Computed values

| compound | case | method | remark | binding energy (positive if bound) relative to 2 separate atoms of interstitial F 4.6 Å into the orthorhombic HfO2 (Fermi level at the CBM of orthorhombic HfO2) [eV] |
|---|---|---|---|---|
| O vacancy decorated with 2 F atoms in the interfacial region of orthorhombic HfO$_{2}$(100) on amorphous SiO$_{2}$ | at a depth of 0.7 Å in orthorhombic HfO$_{2}$, measured from interface 1 | r2SCAN meta-GGA | one site in one model; includes a wider rearrangement of the stack; not checked against measurements | 1.83 |